DFT results

Crystal	Space group	Functional	Calculated band gap [eV]	expt.
cubic Cs<sub>3</sub>Bi	Pm-3m	HSE06	0.00	Cs3Bi (β, Fm-3m): band gap = 0.55 eV
Sr4CuTa3O12	P21/c	HSE06	1.37	-